Simulation summary

RPBE on rescaled rev-vdW-DF2 geometries gives substitutional Ta at the Mo site 1.7 Å below the Si-terminated (10-11) surface of hexagonal MoSi2 (remark: the same calculation in rev-vdW-DF2 missed its lab check on pure metals) a Ta-for-Mo substitution energy vs. solid tantalum and molybdenum of -0.03 eV and an energy change on moving the impurity to this site from an equivalent site 4.6 Å below the surface of -0.14 eV. r2SCAN+rVV10 on rescaled rev-vdW-DF2 geometries gives a substitutional Br impurity at a lattice site 3.7 Å beneath the (100) surface of Rh (remark: the same calculation in rev-vdW-DF2 missed its lab check on pure metals) a substitution energy of Br for Rh (Br referenced to gas-phase HBr minus ½ H2, Rh to solid Rh) of 3.32 eV. r2SCAN+rVV10 on rescaled rev-vdW-DF2 geometries predicts that a substitutional Mo impurity at a lattice site 2.2 Å beneath the (111) surface of Ir (remark: the same calculation in rev-vdW-DF2 missed its lab check on pure metals) has a Mo-for-Ir substitution energy vs. solid molybdenum and iridium of -1.82 eV and an energy change on moving the impurity to this site from an equivalent site 4.4 Å below the surface of -0.50 eV. rev-vdW-DF2 predicts that the Al/Ir-terminated (110) face of IrAl with one chlorine atom substituted at a top-layer aluminum site (Cl displaced from the lattice site after relaxation) (remark: this method missed its lab check on pure metals) has a substitution energy of Cl for Al (Cl referenced to gas-phase HCl minus ½ H2, Al to solid Al) of 2.00 eV and an energy change on moving the impurity to this site from an equivalent site 4.4 Å below the surface of -4.90 eV. rev-vdW-DF2 predicts that the Al-terminated Al3Ta(110) slab with Cl substituted at one Al site 5.3 Å below the surface (remark: this method missed its lab check on pure metals) has a substitution energy of Cl for Al (Cl referenced to gas-phase HCl minus ½ H2, Al to solid Al) of 3.50 eV. BEEF-vdW on rescaled rev-vdW-DF2 geometries predicts that Ta-substituted Pd(111) (one host atom replaced in the top layer) (remark: the same calculation in rev-vdW-DF2 missed its lab check on pure metals) has a Ta-for-Pd substitution energy vs. solid tantalum and palladium of -2.03 eV and an energy change on moving the impurity to this site from an equivalent site 4.5 Å below the surface of 0.90 eV. rev-vdW-DF2 predicts that Ge in place of one Si atom in the top plane of the Si-terminated PtSi(011) surface (axes b < a < c) (remark: this method missed its lab check on pure metals) has a Ge-for-Si substitution energy vs. solid germanium and silicon of -0.26 eV and an energy change on moving the impurity to this site from an equivalent site 5.1 Å below the surface of -0.73 eV. rev-vdW-DF2 predicts that Zr in place of one Ni atom 4.0 Å below the Ni/Si-terminated NiSi(111) surface (axes b < a < c) (remark: this method missed its lab check on pure metals; metastable, as a structure with a displaced host atom lies lower) has a substitution energy ΔE_sub (Zr source: solid Zr, Ni sink: bulk ferromagnetic Ni) of 1.90 eV. BEEF-vdW on rescaled rev-vdW-DF2 geometries predicts that Al-terminated RuAl(100) with one Al atom in the surface plane replaced by I (remark: the same calculation in rev-vdW-DF2 missed its lab check on pure metals; metastable, as the impurity lies lower away from the site) has a substitution energy of I for Al (I referenced to gas-phase HI minus ½ H2, Al to solid Al) of 1.21 eV and an energy change on moving the impurity to this site from an equivalent site 5.8 Å below the surface of -2.13 eV. rev-vdW-DF2 gives As in place of one Si atom 0.3 Å below the Si-terminated C49-TiSi2(021) surface (axes a < c < b) (remark: this method missed its lab check on pure metals; the real surface would probably be partly covered by its own adatoms) a formation energy of substitutional As at the Si site relative to AsH3(g) − 3/2 H2(g) and Si(s) of -1.75 eV and an energy change on moving the impurity to this site from an equivalent site 5.1 Å below the surface of -1.21 eV. r2SCAN+rVV10 on rescaled rev-vdW-DF2 geometries predicts that one carbon atom incorporated on the titanium sublattice of Ti5Si3 at 1.1 Å below the Si/Ti-terminated (0001) face (C displaced from the lattice site after relaxation) (remark: the same calculation in rev-vdW-DF2 missed its lab check on pure metals; the slab may have a lower magnetic state) has a ΔE_sub for C replacing Ti, with μ(C) = E(CH4, gas) − 2 E(H2, gas) and μ(Ti) = E(solid Ti) per atom of 5.60 eV and an energy change on moving the impurity to this site from an equivalent site 3.8 Å below the surface of 0.10 eV. RPBE on rescaled rev-vdW-DF2 geometries gives the Ti_Si defect 3.1 Å beneath the Ni-terminated (100) surface of δ-Ni2Si (unit cell with b < a < c) (remark: the same calculation in rev-vdW-DF2 missed its lab check on pure metals; the clean slab may be magnetic) a Ti-for-Si substitution energy vs. solid titanium and silicon of 0.65 eV. rev-vdW-DF2 gives a substitutional Ni impurity at a lattice site 1.2 Å beneath the (110) surface of Cu (remark: this method missed its lab check on pure metals) a formation energy of substitutional Ni with respect to elemental solid Cu and ferromagnetic bulk Ni of 0.04 eV and an energy change on moving the impurity to this site from an equivalent site 3.7 Å below the surface of 0.09 eV. rev-vdW-DF2 predicts that Ti in place of one N atom in the top plane of the N-terminated ε-TaN(10-11) surface (Ti displaced from the lattice site after relaxation) (remark: this method missed its lab check on pure metals; magnetic, but relaxed without spin) has a substitution energy (Ti taken from solid Ti, N returned to gaseous NH3 minus 3/2 H2) of 2.67 eV. r2SCAN+rVV10 on rescaled rev-vdW-DF2 geometries predicts that one scandium atom incorporated on the nickel sublattice of NiAl at 4.2 Å below the Al/Ni-terminated (110) face (remark: the same calculation in rev-vdW-DF2 missed its lab check on pure metals) has a substitution energy ΔE_sub (Sc source: solid Sc, Ni sink: bulk ferromagnetic Ni) of 2.15 eV. RPBE on rescaled rev-vdW-DF2 geometries predicts that O in place of one Ni atom in the top plane of the ferromagnetic Ni(100) surface (O displaced from the lattice site after relaxation) (remark: the same calculation in rev-vdW-DF2 missed its lab check on pure metals) has a substitutional formation energy (O from H2O(g) − H2(g), Ni to ferromagnetic solid Ni) of 0.47 eV and an energy change on moving the impurity to this site from an equivalent site 5.2 Å below the surface of -2.83 eV.